The band of the O-H stretch of OH bonded to Hf (one mode per cell) at the reacting site before the step O-H* + SiMe3(NMe2) → O-SiMe3* + HNMe2 on OH-terminated amorphous HfO2 (6.7 OH nm⁻²) (cell area 1.2 nm²) was studied in rev-vdW-DF2 (remark: one small patch, and a learned potential made the glass), where its mean length of the stretching bonds equals 0.969 Å.

The band of the Si-O stretch of O bonded to Si and Zn (one mode per cell) at the reacting site after the step Zn-O-H* + HfCl4 → Zn-O-HfCl3* + HCl (earlier: ZnMe2 binds at O-H and loses Me as CH4, then H2O replaces the grafted group's Me with OH, releasing CH4) on Q³ α-cristobalite SiO2(101) surface (4.9 SiOH nm⁻²) (cell area 1.6 nm²) was studied in rev-vdW-DF2 (remark: the product may have lower forms), where its mean length of the stretching bonds equals 1.601 Å.

Within r2SCAN+rVV10, the band of the symmetric Si-C stretch of CH3 bonded to Mo and Si (one mode per cell) at the reacting site before the step Cl* + SiMe3* → SiMe3Cl (earlier: SiMe3Cl dissociates at its bond to Cl) on clean Mo(110) (cell area 1.1 nm²) is found to have a mean length of the stretching bonds of 1.917 Å and a Cartesian force constant between the bond's two atoms (along the bond) of 10.0 eV/Å².

The band of the symmetric Ni-Cl stretch of Cl bonded to three Ni (mixed with the motion of the slab's own bonds; one mode per cell) at the reacting site after the step MoO2Cl2 → MoO2Cl* + Cl* on clean Ni(111) (cell area 0.8 nm²) was studied in PBEsol (remark: the product may have lower forms), where its mean length of the stretching bonds equals 2.232 Å.

The band of the N-H stretch of NH bonded to two Si (2 modes per cell) at the reacting site before the step N-H* + Hf(NMe2)4 → N-Hf(NMe2)3* + HNMe2 on β-Si3N4(10-10) with surface densities of 4.5 nm⁻² for NH2 and 4.5 nm⁻² for NH (cell area 1.3 nm²) was studied in rev-vdW-DF2, where its mean length of the stretching bonds equals 1.023 Å.

Within PBEsol, the band of the antisymmetric C-H stretch of CH3 bonded to N (the lower in wavenumber of 2 such; 2 modes per cell) at the reacting site after the step SiMe2(NMe2)2 → SiMe2(NMe2)* + NMe2* on clean α-Al2O3(0001) surface (cell area 1.4 nm²) (remark: other bonds also changed, which the equation doesn't show; the product may have lower forms) is found to have a mean length of the stretching bonds of 1.104 Å.

The band of the symmetric Ru-O stretch of O bonded to three Ru (one mode per cell) at the reacting site after the step OMe* → O* + CH3* (earlier: OMe is adsorbed alone) on clean Ru(0001) (cell area 1.0 nm²) was studied in PBEsol (remark: the product may have lower forms), where its mean length of the stretching bonds equals 1.983 Å.

Within PBEsol, the band of the antisymmetric C-H stretch of CH3 bonded to Ga (2 modes per cell) at the reacting site after the step O-GaMe2* + H2O → O-GaMe(OH)* + CH4 (earlier: GaMe3 binds at O-H and loses Me as CH4) on amorphous InGaZnO4 with 6.9 OH per nm² (1.2 nm² cell) (remark: one small patch, and a learned potential made the glass; the product may have lower forms) is found to have a mean length of the stretching bonds of 1.101 Å.

Within PBEsol, the band of the O-H stretch of OH bonded to Ga (5 modes per cell) at the reacting site before the step O-H* + MoO2Cl2 → O-MoO2Cl* + HCl on GaAs(110), with one OH on each top Ga and one H on each top As (1.4 nm² cell) is found to have a mean length of the stretching bonds of 0.974 Å.

Within PBEsol, the band of the W-C stretch of CH bonded to two C and W (mixed with the skeletal bend at CH bonded to two C and three W; bend of CH bonded to two C and W; the higher in wavenumber of 2 such; one mode per cell) at the reacting site after the step RuCp2 → Ru(C5H5)* + C5H5* on bare W(110) (1.1 nm² cell) (remark: the product may have lower forms) is found to have a mean length of the stretching bonds of 2.132 Å.

The band of the symmetric N-H stretch of NH2 bonded to two Ir (2 modes per cell) at the reacting site after the step N2H4 → NH2* + NH2* (N2H4 dissociates at its N-N bond) on clean Ir(111) (cell area 1.0 nm²) was studied in PBEsol (remark: the product may have lower forms), where its mean length of the stretching bonds equals 1.027 Å.

Within PBEsol, the band of the Ge-Si stretch of Si bonded to three Cl and Ge (mixed with the symmetric Si-Cl stretch of Cl bonded to Si; skeletal bend at Si bonded to three Cl and Ge; one mode per cell) at the reacting site after the step SiCl2(g) + Cl* → SiCl3* (at a surface Ge atom next to Si) on Cl-terminated Si(001)-(2×1) (cell area 2.4 nm²) (remark: the product may have lower forms) is found to have a mean length of the stretching bonds of 2.396 Å.